Computed values

crystal	space group	functional	remark	energy of mixing from Ta2MoS5Se and Nb2MoS5Se in the Cm structure [meV/atom]
TaNbMoS5Se	P1	rev-vdW-DF2	doubtful: it includes the strain energy of another functional's geometry	-0.299